Ge3Si3N8 [P-6], Pb substituting for Ge, 1 in 6 by DFT (PBEsol) => median energy of optical transitions 8.244 eV
wurtzite beryllia [P63mc] by DD-RSH-CAM => median energy of optical transitions 18.76 eV
Heusler TiFe2Sn [Fm-3m] by HSE06 hybrid DFT => median energy of optical transitions 3.762 eV
monoclinic YScTa2O8 [P2] by CAM-B3LYP => median energy of optical transitions 13.52 eV
orthorhombic SiP (silicon phosphide) [Pnnm] by HSE06+BSE => median energy of optical transitions 4.156 eV
monoclinic BaIn2O4 [P21/m] by DSH => median energy of optical transitions 11.18 eV
tetragonal B2AsP [P-4m2] by HSE06 hybrid DFT => median energy of optical transitions 6.984 eV, energy relative to the composition-weighted average of BP and BAs in their F-43m forms 16.23 meV per atom
monoclinic Sr2PbS3 [C2/c] by HSE06 hybrid DFT => median energy of optical transitions 5.471 eV